First-principles data

Formula, Symmetry, Case, Theory, Remark, Result
Co(acac)2 adsorbed on Co/Si-terminated CoSi(100) precovered with 3.8 I per nm², -, "1.56 nm² cell, acac: acetylacetonate", rev-vdW-DF2, a pose with a barely broken bond is lower; an adsorbed state may be short-lived; the search may have missed a lower arrangement of the layer, "q_ads (Bader) -0.21 e; work function change upon adsorption, ΔΦ -0.85 eV; largest harmonic frequency of the adsorbed species 3116 cm^-1"
rock salt AlN with C on 2.08% of the anion sites and O on 2.08% of the anion sites, -, "stress-free, Al48CN46O cell", r2SCAN+rVV10, not checked against measurements, a-axis length 4.039 Å
a single Mg adatom on Cu(111), -, -, r2SCAN+rVV10, this method missed its lab check on metal adatoms, "Ead, free-atom reference (negative for exothermic adsorption) -2.058 eV"
the reaction Ni(tmeda)Cl2* → Ni(CH3N(CH3)CH2CHN(CH3)CH3)Cl2* + H* on Al/Ni-terminated NiAl(110) precovered with 7.3 CH3 per nm², -, "1.64 nm² cell, tmeda: tetramethylethylenediamine", harmonic transition-state theory on rev-vdW-DF2, "this method missed its lab check on clean surfaces' barriers; may be too fast, as any rise to the separated fragments isn't counted", "lg(k_fwd/s⁻¹) at 200 °C -15.2; lg(k_fwd/s⁻¹) at 300 °C -10.2; lg(k_fwd/s⁻¹) at 400 °C -6.7; log₁₀ of the reaction probability per gas-surface collision at 300 °C, without blocking by the layer -17.8"
wurtzite aluminum nitride, No. 186, "boron dopant on an aluminum site complexed with a zirconium dopant on an aluminum site, charge 0, spin 1/2, about C1 symmetry, nucleus: N with 4 Al at 1.90 to 1.92 Å, 3.5 Å from the atom with the most spin", DFT-HSE06, -, smallest-magnitude principal value of the ¹⁴N hyperfine tensor 6.20 MHz; ¹⁴N principal hyperfine coupling constant (middle by magnitude) 6.24 MHz; ¹⁴N HFC tensor principal value of greatest magnitude 7.65 MHz; core spin-polarisation contribution to the ¹⁴N Fermi contact term -0.24 MHz
"indium gallium oxide (amorphous, 1 In per 2 Ga)", -, "O atom (bonded to 3 In and 1 Ga; to 2 In and 1 Ga without the defect; 2.60 Å from the defect) at interstitial H (charge -1; as H on metal; nearest metals In at 1.9 Å, In at 2.0 Å, Ga at 3.2 Å, Ga at 3.2 Å and In at 3.5 Å)", HSE06 on r2SCAN geometries, such values missed their lab check; a learned potential made the glass; usually not the lowest form at this charge; includes a lasting rearrangement of the glass, electric quadrupole coupling constant C_Q of the O-17 nucleus 2.09 MHz
zinc-blende indium phosphide, No. 216, "sodium dopant on an indium site, net spin 1 μB at charge -1 and 0 μB at charge -2", HSE06 + one-dimensional multiphonon theory, "from an extrapolated curve; near or past the s-wave limit, so it only shows fast capture; such values missed their lab check badly, and real capture can be far faster", "direct NMP hole capture cross section, 300 K, charge state -2 1.6e-13 cm²; direct NMP hole capture cross section, 150 K, charge state -2 7.4e-14 cm²; direct NMP hole capture cross section, 450 K, charge state -2 1.9e-13 cm²; direct multiphonon hole capture coefficient at 300 K for the defect in charge state -2 2.2e-06 cm³/s; Ea of the hole-capture cross-section σp(T) around 300 K (initial charge state q = -2) 0.02 eV"
AlCpCl adsorbed on Al/Cu-terminated η2-CuAl(001) (axes b < c < a), -, -, optB88-vdW//rev-vdW-DF2, the same calculation in rev-vdW-DF2 missed its lab check, "ΔE_form (ref. Al(s), CH4(g), HCl(g), H2(g)) 3.33 eV"
transition state for diffusion of S into the Si-terminated hexagonal MoSi2(10-11) surface, -, "1.4 S atoms/nm², between its most stable site on the surface and that up to 2.15 Å deep", rev-vdW-DF2, the saddle leads to a state with a displaced host atom, height of S relative to the top atomic plane of the clean surface -1.76 Å; closest sulfur–silicon contact distance 2.20 Å; closest sulfur–molybdenum contact distance 2.31 Å; S Bader charge -1.24 e
polar orthorhombic (Pca21) HfO2 with Mg on 3.12% of the cation sites and Mo on 3.12% of the cation sites, -, "stress-free, one quasi-random Hf30MgMoO64 cell", HSE06 on r2SCAN+rVV10 geometries, not checked against measurements, calculated bandgap (counting any defect levels) 2.95 eV
freestanding 2H-phase MoS2 monolayer with one S atom replaced by C under 2% in-plane biaxial compression, -, -, DFT-HSE06, "such sites, shapes and spins missed their lab check", total spin magnetization for charge state 0 0.0 μB; d_min(C–Mo) in charge state 0 1.99 Å; Bader charge of C for the defect in charge state 0 -0.85 e; total spin magnetization for charge state -1 1 μB; d_min(C–Mo) in charge state -1 2.02 Å; Bader charge of C for the defect in charge state -1 -0.91 e
"TiO2 in the rutile structure with Ti partially replaced by Mg and W (1 and 1, respectively, in 16 formula units)", -, "lowest arrangement found, stress-free, space group Fmm2, the ideal rutile cell's axes a ≤ b", DFT (LDA), not checked against measurements; functionals disagree on how polar it is; undoped rutile TiO2 comes out much too soft; includes local shifts around the defects, avg. Ti polar shift ∥ a 0.000 Å; b component of the average Ti polar displacement 0.000 Å; average polar displacement of Ti along c 0.002 Å; P_ionic from formal oxidation states 0.0 μC/cm2
α-quartz SiO2(10-10) with 7.6 vicinal silanols per nm², -, "etch step (*O)SiF3 + HF(g) → *OH + SiF4(g) (HF breaking the last Si-O back bond, with a neighbouring group of the surface as the proton's relay; once the site has reacted with 2 HF), 1.31 nm² cell", HSE06-D3(BJ)//r2SCAN+rVV10, -, "calculated HOMO–LUMO gap of the thin slab before the step, including surface states 7.29 eV; E_HOMO (slab, before reaction, vs. vacuum) -9.28 eV; E_LUMO − E_vac of the slab before reaction -2.00 eV"
aqueous [Ta(C4H3O5)(OH)3]⁻ ion, -, "octahedral, singlet, ligand bound by 1 alcohol O and 2 carboxyl O; ligand, in any protonation state: L-malate", B3LYP-D4/C-PCM with 12 explicit outer waters, -, average tantalum–alcohol O bond length 2.003 Å; average Ta–O(carboxyl) bond length 2.190 Å; average Ta–O distance to the hydroxo ligands 1.913 Å; number of H-bonds donated to outer-shell waters 3; number of H-bonds accepted from outer-shell waters 7
W(110) (clean), -, "band of the bend of CH bonded to two C and W (the 5th highest in wavenumber of 7 such; one mode per cell) at the reacting site after the step aniline → NHPh* + H* (aniline dissociates at a bond to H), 1.1 nm² cell", r2SCAN+rVV10, the product may have lower forms, contrib. of named motion to band 67 %
hexagonal germanium dioxide, -, "phosphorus dopant on a germanium site complexed with a vacant germanium site, charge -1, atom: O with 1 P at 1.47 Å, 1.5 Å from the defect", r2SCAN ΔSCF, such values missed their lab check, O 1s core-level shift (CLS) referenced to the ideal bulk crystal -2.02 eV; initial-state contribution to the O 1s core-level shift relative to the perfect crystal -2.56 eV; final-state contribution to the O 1s core-level shift relative to the perfect crystal 0.54 eV